1. otherwise hydrogen-terminated Si(110) surface, band of the symmetric Si-H stretch of SiH2 bonded to Cl and Si (one mode per cell) at the reacting site after the step SiH2Cl2(g) → SiH2Cl* + Cl* (at two bonded surface atoms (bare Si and bare Si)), lateral cell size 1.3 nm²: PBEsol (remark: not checked against measurements; the product may have lower forms; rough, from few k-points) integrated IR absorption intensity per cell, summed over both in-plane polarisations 180 km/mol
2. amorphous SiO2 with 4.1 OH per nm², band of the rock of CH3 bonded to Si (mixed with the motion of the slab's own bonds; antisymmetric Si-C stretch of CH3 bonded to Si; the 3rd highest in wavenumber of 3 such; one mode per cell) at the reacting site after the step O-H* + O-SiMe2(NMe2)* → (O)2SiMe2* + HNMe2 (earlier: SiMe2(NMe2)2 binds at O-H and loses NMe2 as HNMe2), 1.5 nm² cell: PBEsol (remark: not checked against measurements; one small patch, and a learned potential made the glass; the product may have lower forms; less sure, as it couples to atoms that were held; rough, from few k-points) integrated IR absorption intensity per cell, summed over both in-plane polarisations 51 km/mol
3. β-Si3N4(0001) (NH2: 6.0 nm⁻², NH: 6.0 nm⁻²), band of the N-H stretch of hydrogen-bonded NH2 bonded to two Si (the lower in wavenumber of 2 such; one mode per cell) at the reacting site before the step N-MoCl4* + NH3 → N-MoCl3(NH2)* + HCl (earlier: MoCl5 binds at N-H and loses Cl as HCl; one surface proton had also moved), lateral cell size 1.5 nm²: r²SCAN+rVV10 (remark: not checked against measurements) IR intensity per cell with the field normal to the surface 15 km/mol